Simulation summary

PBEsol gives IrPt2NiSi4 in Pm, No. 6 (-1.5% equibiaxial strain in (001)) a near-Fermi-level density of states (DOS, window half-width ≈ 0.2 eV) of 0.245 states/eV per atom, an energy relative to the unstrained structure of 6.910 meV/atom and an average in-plane stress (tensile positive) of -5.362 GPa.
HSE06@PBE predicts that a 2D form of Bi2Br3I3 (+2.4% in-plane uniaxial strain perpendicular to the shortest lattice vector) has a calculated bandgap of 3.40 eV.